Computed values

At the RPBE level, an O interstitial located at the Sigma 5 (310)[001] symmetric tilt boundary in L12-ordered Al3Sc (one solute atom per 1.06 nm²) (remark: not checked against measurements) shows a minimum segregation energy over all sites, referenced to an interstitial site in bulk Al3Sc (negative = attractive) of -0.80 eV.
At the r²SCAN level, the interfacial oxygen interstitial in coincidence-matched Al3Sc(111)/TiN(111) with the TiN slab terminated by Ti (one solute atom per 0.87 nm², matched at 1:4 surface cells, rotated by 0°, TiN strained by -3.4% and -3.4%) (remark: not checked against measurements; an idealized interface, with no sites tried inside the TiN) shows a minimum segregation energy over all sites, referenced to an interstitial site in bulk Al3Sc (negative = attractive) of -0.51 eV.